DFT results

CoNiAl5 in Cm was studied in PBEsol, where its density of states within about 0.4 eV of the Fermi level equals 0.486 states/eV per atom, its spin polarisation near the Fermi level equals -9.51 % and its largest spin moment on one atom equals 0.534 μB. Within vdW-DF2, a neutral Mn vacancy in Li2MnZrSe4 in P2/m (32-atom cell) (remark: not the ground state) is found to have a density of states within about 0.4 eV of the Fermi level of 0.183 states/eV per atom, a spin polarisation near the Fermi level of 86.49 %, a net spin moment of the cell of 12.99 μB and a largest spin moment on one atom of 4.039 μB. Mg2ZrIr3 in Cmmm was studied in PET-OMAD-S (machine-learned potential), where its lowest optical phonon at the zone centre (negative if imaginary) equals 79.12 cm⁻¹. Within r2SCAN+SOC, the AuCuSn2 (11-20) surface in R-3 (d_slab = 7.3 Å) (remark: doubtful) is found to have a density of states within about 0.2 eV of the Fermi level of 0.565 states/eV per atom. Within HISS, Hf2PdSi2 in C2/m is found to have a theoretical band gap of 0.00 eV. Within BEEF-vdW, the BaSr4Ca (1 0 1) surface in P4/mmm (d_slab = 13.3 Å) is found to have a work function of 2.66 eV. Within PBE0+SOC, neutral antisite Se on the Te sublattice (Se_Te) (site 2 of 4) in Hf4SSe3Te4 in Pm (supercell size: 24 atoms) is found to have a theoretical widest gap near the Fermi level of 0.891 eV and a theoretical gap between filled and empty levels of 0.891 eV. Within rev-vdW-DF2, a nanosheet of Al2Si2P3Br3 in P31m (thickness of 3 layers) is found to have a cleavage energy of 0.27 J/m². the RhCu5Al6 (0 1 0) surface in Cmmm (d_slab = 12.6 Å) was studied in HISS, where its density of states within about 0.2 eV of the Fermi level equals 0.184 states/eV per atom. the YTe2 (1 0 0) surface in P4/nmm (d_slab = 6.6 Å) was studied in HSE12s, where its density of states within about 0.2 eV of the Fermi level equals 0.656 states/eV per atom. Al-site Bi in silver thioaluminate in P3m1 (1 out of 9) was studied in r2SCAN, where its theoretical widest gap near the Fermi level equals 1.772 eV and its theoretical gap between filled and empty levels equals 1.772 eV. In the lab, undoped AgAlS2 (chalcopyrite, I-42d) shows a band gap of 3.13 eV. C incorporated on the B sublattice (C_B) in YRh3B2 in P6/mmm (1/12 substitution) was studied in r2SCAN+SOC, where its density of states within about 0.4 eV of the Fermi level equals 0.349 states/eV per atom.